When a vdW heterojunction of 1L PtSe2 on 1L SnS2 with antiparallel AbC-AcB stacking order (atomic planes listed from the bottom, A/B/C for anions, layers strained to share one in-plane unit cell) is calculated with LDA (remark: not checked against measurements), the VBM relative to the vacuum level above is -5.744 eV and the conduction band minimum relative to the top vacuum level is -5.283 eV.
When a 4-layer stack of H-MoTe2 in AbA BcB CaC BcB stacking (stacking listed bottom to top, anions in uppercase) is calculated with rev-vdW-DF2 with spin-orbit coupling (remark: not checked against measurements), the E_VBM(K) − E_vac (top side) is -4.898 eV, the VBM weight on layer 1 from the bottom is 0.00 %, the VBM weight on layer 2 from the bottom is 2 %, the VBM weight on layer 3 from the bottom is 96 %, the VBM weight on layer 4 from the bottom is 2 % and the CBM at 0.63 of Γ→K vs. vacuum (top surface) is -4.116 eV.
When monolayer α-In2Se3 (tetrahedral side up) atop monolayer α-In2Se3 (tetrahedral side down) in the AbBcA BaCcB arrangement (compressed along the stacking direction at 1 GPa, stacking written bottom first, anions in caps) is calculated with optB86b-vdW (remark: not checked against measurements; a layer's own planes slip at some shifts, so it may keep its form only by symmetry), the VBM relative to the vacuum level above is -5.115 eV and the conduction band minimum relative to the top vacuum level is -4.661 eV.
When a 5-layer WSe2 slab with the stacking sequence AbA-CaC-AcA-CaC-AbA (stacking listed bottom to top, anions in uppercase) is calculated with optB86b-vdW (remark: not checked against measurements), the VBM relative to the vacuum level above is -5.099 eV and the conduction band minimum relative to the top vacuum level is -4.036 eV.
When a 5-layer stack of WS2 in AbA CaC AbA CaC AcA stacking (stacking listed bottom to top, anions in uppercase) is calculated with optB86b-vdW (remark: not checked against measurements), the VBM relative to the vacuum level above is -5.301 eV and the conduction band minimum relative to the top vacuum level is -4.198 eV.
We ran r²SCAN+rVV10 on monolayer MoS2 supported by a polar CuInP2Se6 monolayer ((2×2)/(1×1) supercell, lattice mismatch taken up by the polar layer, its dipole and Cu side facing MoS2) (remark: not checked against measurements) and found that its valence band maximum relative to the vacuum above (at Γ in the supercell's folded zone) is -5.638 eV, its VBM weight on layer 1 from the bottom is 100 %, its VBM weight on layer 2 from the bottom is 0.00 %, its conduction band minimum relative to the vacuum above (at K in the supercell's folded zone) is -4.384 eV, its layer 1 contribution to the CBM (layers counted from the bottom) is 0.00 % and its layer 2 contribution to the CBM (layers counted from the bottom) is 100 %.
We ran r²SCAN+rVV10 on Bernal-stacked bilayer BN in the parallel Ab Bc configuration (biaxial strain ε = +2%, site order: bottom to top, uppercase = anion) (remark: not checked against measurements) and found that its E_VBM(K) − E_vac (top side) is -6.040 eV, its VBM weight on layer 1 from the bottom is 100 %, its VBM weight on layer 2 from the bottom is 0.00 %, its conduction band minimum at M relative to the top vacuum level is -1.059 eV, its layer 1 contribution to the CBM (layers counted from the bottom) is 37 % and its layer 2 contribution to the CBM (layers counted from the bottom) is 63 %.
We ran rev-vdW-DF2 on the WSe2/MoSe2/MoSe2 heterotrilayer (top to bottom) with stacking order AbA BaB AbA (atomic planes listed from the bottom, A/B/C for anions, layers strained to share one in-plane unit cell) (remark: not checked against measurements) and found that its VBM relative to the vacuum level above is -5.220 eV and its conduction band minimum relative to the top vacuum level is -4.201 eV.
When few-layer MoS2 (7 layers, AbA BcB CaC AbA BcB CaC AbA stacking order) (stacking listed bottom to top, anions in uppercase) is calculated with r²SCAN+rVV10 (remark: not checked against measurements), the vacuum-aligned VBM at Γ (upper-side vacuum) is -5.603 eV, the VBM weight on layer 1 from the bottom is 0.00 %, the VBM weight on layer 2 from the bottom is 0.00 %, the VBM weight on layer 3 from the bottom is 2 %, the VBM weight on layer 4 from the bottom is 10 % and the VBM weight on layer 5 from the bottom is 30 %.
When few-layer MoSe2 (4 layers, stacking order AbA CaC AcA CbC) (stacking listed bottom to top, anions in uppercase) is calculated with r²SCAN+rVV10 (remark: not checked against measurements), the vacuum-aligned VBM at Γ (upper-side vacuum) is -5.286 eV, the VBM weight on layer 1 from the bottom is 12 %, the VBM weight on layer 2 from the bottom is 38 %, the VBM weight on layer 3 from the bottom is 38 %, the VBM weight on layer 4 from the bottom is 12 % and the CBM at 0.56 of Γ→K vs. vacuum (top surface) is -4.164 eV.
When single-layer SnS2 stacked on polar single-layer Ga2S3 with the α-In2Se3 structure (1×1 SnS2 on the tetrahedral side of a 1×1 polar layer strained to match, P toward SnS2) is calculated with rev-vdW-DF2 with spin-orbit coupling (remark: not checked against measurements), the VBM vs. upper vacuum level (at 0.33 of Γ→M) is -5.787 eV, the VBM weight on layer 1 from the bottom is 100 %, the VBM weight on layer 2 from the bottom is 0.00 %, the conduction band minimum at M relative to the top vacuum level is -5.439 eV, the layer 1 contribution to the CBM (layers counted from the bottom) is 4 % and the layer 2 contribution to the CBM (layers counted from the bottom) is 96 %.
We ran HSE06 on r²SCAN+rVV10 geometries on an antiparallel-stacked HfS2 bilayer in the AbC AcB configuration (compressed along the stacking direction at 4 GPa, stacking written bottom first, anions in caps) (remark: not checked against measurements) and found that its vacuum-aligned VBM at Γ (upper-side vacuum) is -6.968 eV, its VBM weight on layer 1 from the bottom is 53 %, its VBM weight on layer 2 from the bottom is 47 %, its conduction band minimum at M relative to the top vacuum level is -4.940 eV, its layer 1 contribution to the CBM (layers counted from the bottom) is 50 % and its layer 2 contribution to the CBM (layers counted from the bottom) is 50 %.
When a bilayer of WSSe (Se-W-S from the bottom) on MoSSe (Se-Mo-S from the bottom) in AbA CbC stacking (sites lettered from the bottom, anions in capitals, strained to a common lattice) is calculated with rev-vdW-DF2 (remark: not checked against measurements), the VBM relative to the vacuum level above is -5.975 eV and the conduction band minimum relative to the top vacuum level is -5.182 eV.
When a bilayer of H-MoSTe (Te-Mo-S from the bottom) on WSe2 in AbA BcB stacking (atomic planes listed from the bottom, A/B/C for anions, layers strained to share one in-plane unit cell) is calculated with rev-vdW-DF2 (remark: not checked against measurements), the VBM relative to the vacuum level above is -6.168 eV and the conduction band minimum relative to the top vacuum level is -5.240 eV.
We ran rev-vdW-DF2 on a stack of MoS2, MoS2 and WS2 (bottom to top) in AbA BaB CbC stacking (atomic planes listed from the bottom, A/B/C for anions, layers strained to share one in-plane unit cell) (remark: not checked against measurements) and found that its VBM relative to the vacuum level above is -5.491 eV and its conduction band minimum relative to the top vacuum level is -4.401 eV.
When a 3-layer stack of InSe in AbbA CaaC AccA stacking (sites lettered from the bottom, anions in capitals) is calculated with rev-vdW-DF2 (remark: not checked against measurements), the VBM relative to the vacuum level above is -5.713 eV and the conduction band minimum relative to the top vacuum level is -4.976 eV.
When an antiparallel-stacked PtSe2 bilayer in the AbC AcB configuration (compressed along the stacking direction at 4 GPa, stacking written bottom first, anions in caps) is calculated with LDA (remark: not checked against measurements), the VBM relative to the vacuum level above is -4.938 eV and the conduction band minimum relative to the top vacuum level is -4.672 eV.
When an antiparallel bilayer of CdI2-type PbCl2 on InSe in AbbA BaC stacking (sites lettered from the bottom, anions in capitals, strained to a common lattice) is calculated with optB86b-vdW (remark: not checked against measurements), the VBM relative to the vacuum level above is -5.991 eV and the conduction band minimum relative to the top vacuum level is -4.673 eV.
We ran HSE06 on r²SCAN+rVV10 geometries on an SnS-type monolayer of SnSe (at +4% biaxial strain, relaxed from a polar start) (remark: not checked against measurements) and found that its valence band maximum relative to the vacuum above (at 0.76 of the way from Γ to X) is -5.207 eV and its conduction band minimum relative to the vacuum above (at 0.80 of the way from Γ to X) is -3.278 eV.
When an antiparallel-stacked PtS2 bilayer in the AbC AcB configuration (compressed along the stacking direction at 2 GPa, stacking written bottom first, anions in caps) is calculated with LDA (remark: not checked against measurements), the VBM relative to the vacuum level above is -5.678 eV and the conduction band minimum relative to the top vacuum level is -4.858 eV.
When an untwisted (0°) bilayer of SnS2 atop GaS with the bottom-to-top stacking sequence AbbA CaB (atomic planes listed from the bottom, A/B/C for anions, layers strained to share one in-plane unit cell) is calculated with optB86b-vdW (remark: not checked against measurements), the VBM relative to the vacuum level above is -6.272 eV and the conduction band minimum relative to the top vacuum level is -5.369 eV.
When a bilayer of α-In2Se3-type Ga2Se3 (fourfold side down) in AbBcA BcCaB stacking (stacking listed bottom to top, anions in uppercase) is calculated with rev-vdW-DF2 (remark: not checked against measurements; rough, as the gap is nearly or fully closed), the VBM relative to the vacuum level above is -6.177 eV and the conduction band minimum relative to the top vacuum level is -6.132 eV.
When 2L HfSe2 (parallel, AbC AbC) (stacking listed bottom to top, anions in uppercase) is calculated with LDA (remark: not checked against measurements), the VBM relative to the vacuum level above is -5.529 eV and the conduction band minimum relative to the top vacuum level is -5.336 eV.
When a 3-layer stack of GaSe in AbbA BccB CbbC stacking (stacking listed bottom to top, anions in uppercase) is calculated with optB86b-vdW (remark: not checked against measurements), the VBM relative to the vacuum level above is -5.496 eV and the conduction band minimum relative to the top vacuum level is -4.255 eV.